First-principles data

r2SCAN gives a potassium atom occupying a titanium lattice site in ilmenite-type nickel titanate (1 in every 8 substituted) (remark: not the ground state) a lattice parameter a of 5.075 Å, a unit cell dimension c of 13.64 Å, an average nearest-neighbor distance at the 6-coordinate dopant site of 2.477 Å and a relative change in mean atomic volume of 1.388 %. MACE-MPA-0 (machine-learned potential) gives La2Mn2CGe2 in C2/m a Hill-averaged shear modulus GH of 33.57 GPa, an isotropic Young's modulus in the Voigt–Reuss–Hill (VRH) scheme of 86.71 GPa, a Hill-averaged Poisson ratio of 0.292, an aggregate compressional wave velocity VP of 4.104 km/s, a transverse sound velocity vt of the polycrystalline aggregate of 2.226 km/s and an elastic Debye temperature θD of 276.7 K. HSE06 predicts that Y6Rh2Al5InGe4 in Amm2, No. 38 (remark: doubtful: it includes the strain energy of another functional's geometry) has an E_mix (ref. Y3RhAl3Ge2 and Y3RhIn3Ge2, both P-62m) of 1.550 meV atom⁻¹. HSE06 gives a barium atom occupying a lanthanum lattice site (site 1 of 2) in LaZnSn in P63/mmc, No. 194 (1 in every 12 substituted) an electronic DOS in a window of about ±0.4 eV centered on the Fermi energy of 0.144 states/eV per atom.